DFT results

Task: estimate the PET-MAD-S 1.6 (machine-learned potential) result for ordered PbS0.25Se0.25Te0.5 in P2/m (+1.8% shear strain between [100] and [010]).
Answer: E_strain 0.766 meV atom⁻¹ and shear component of the stress tensor 0.434 GPa

Task: estimate the PET-MAD-S 1.6 (machine-learned potential) result for ordered AlP0.5As0.5 in R3m (+4.5% biaxial strain in the (0001) plane, other dimensions held).
Answer: E_strain 45.62 meV atom⁻¹ and half-trace of the in-plane stress tensor (compression negative) 6.877 GPa